Q: What does harmonic transition-state theory on optB88-vdW//rev-vdW-DF2 give for the reaction (CH3)2NNH2* → N(CH3)2* + NH2* on Mo(110) precovered with 1.7 PhEt per nm² (1.75 nm² cell, PhEt: ethylbenzene) (remark: the same calculation in rev-vdW-DF2 missed its lab check on clean surfaces' barriers; the search may have missed a lower arrangement of the layer; any barrier to entering the layer is left out; may be too fast, as any rise to the separated fragments isn't counted)?
A: The log10 of the reactive sticking coefficient at 300 °C, neglecting site blocking by the layer is 0.0.

Q: What does harmonic transition-state theory on rev-vdW-DF2 give for the reaction IrCp(CO)2* → Ir(cyclo[CCHCHCHCH])(CO)2* + H* on Ir(211) precovered with 7.7 O per nm² (1.82 nm² of surface per periodic cell) (remark: this method missed its lab check on clean surfaces' barriers; may be too fast, as any rise to the separated fragments isn't counted; further bonds break past the saddle)?
A: The log10 of the reactive sticking coefficient at 300 °C, neglecting site blocking by the layer is 0.0.

Q: What does harmonic transition-state theory on RPBE//rev-vdW-DF2 give for Rh(acac)(CO)2(a) → Rh(CH3C(O)CHC(CH2)O)(CO)2(a) + H(a) over Rh(211) with 7.9 nm⁻² of preadsorbed O (1.78 nm² cell, acac: acetylacetonate) (remark: the layer rearranges into a higher form than its reference, and a lower one may exist; may be too fast, as any rise to the separated fragments isn't counted)?
A: The log10 of the reactive sticking coefficient at 300 °C, neglecting site blocking by the layer is -24.2.

Q: What does harmonic transition-state theory on r²SCAN+rVV10//rev-vdW-DF2 give for CH3CH2OH(ads) → CH3CHOH(ads) + H(ads) on Ru(0001) with 1.3 nm⁻² of preadsorbed 2,3-dimethylbutadiene (1.59 nm² cell, dmbd: 2,3-dimethylbutadiene) (remark: the same calculation in rev-vdW-DF2 missed its lab check on clean surfaces' barriers; any barrier to entering the layer is left out)?
A: The log10 of the reactive sticking coefficient at 300 °C, neglecting site blocking by the layer is -2.0.

Q: What does harmonic transition-state theory on r²SCAN+rVV10//rev-vdW-DF2 give for the reaction Ti(CH3CH(CH3)O)4* → Ti(CH3CH(CH3)O)3(CH3C(CH3)O)* + H* on Si-terminated C54-TiSi2(111) precovered with 7.7 CH3 per nm² (1.82 nm² cell) (remark: the same calculation in rev-vdW-DF2 missed its lab check on clean surfaces' barriers; the surface itself rearranges; a lower path may have been missed; may be too fast, as any rise to the separated fragments isn't counted)?
A: The log10 of the reactive sticking coefficient at 300 °C, neglecting site blocking by the layer is -16.7.

Task: estimate the harmonic transition-state theory on rev-vdW-DF2 result for the reaction Si2H6* → SiH3SiH2* + H* on Si-terminated PtSi(011) (axes b < a < c) precovered with 4.4 PF3 per nm² (1.58 nm² of surface per periodic cell) (remark: this method missed its lab check on clean surfaces' barriers; the layer has a lower arrangement that the search missed; the barrier may be too high, as the path starts above the reactants' lowest state; counts from the reactant's rearranged layer; the top may be too high, as its layer is in a higher form than the reactant's; the search may have missed a lower arrangement of the layer).
Answer: log10 of the reactive sticking coefficient at 300 °C, neglecting site blocking by the layer -13.8

Task: estimate the harmonic transition-state theory on optB88-vdW//rev-vdW-DF2 result for the reaction Ti(N(CH3)2)2Cl2* → Ti(CH3NCH2)(N(CH3)2)Cl2* + H* on Al-terminated γ-TiAl(110) precovered with 3.7 CH3CH(CH2)CH3 per nm² (1.37 nm² cell) (remark: the same calculation in rev-vdW-DF2 missed its lab check on clean surfaces' barriers; the barrier may be too high, as the path starts above the reactants' lowest state; the surface itself rearranges; the layer rearranges into a higher form than its reference, and a lower one may exist; may include a further rebuilding of the surface; may be too fast, as any rise to the separated fragments isn't counted).
Answer: log10 of the reactive sticking coefficient at 300 °C, neglecting site blocking by the layer -15.0

Task: estimate the harmonic transition-state theory on r²SCAN+rVV10//rev-vdW-DF2 result for the reaction SiCl4* → SiCl3* + Cl* on Ru/Si-terminated CsCl-type RuSi(110) precovered with 12.3 F per nm² (0.97 nm² cell) (remark: the same calculation in rev-vdW-DF2 missed its lab check on clean surfaces' barriers; the layer has a lower arrangement that the search missed; the surface itself rearranges; counts from the reactant's rearranged layer; the top may be too high, as its layer is in a higher form than the reactant's; may include a further rebuilding of the surface; only an estimate, as no saddle converged; DFT didn't follow the whole path).
Answer: log10 of the reactive sticking coefficient at 300 °C, neglecting site blocking by the layer -28.3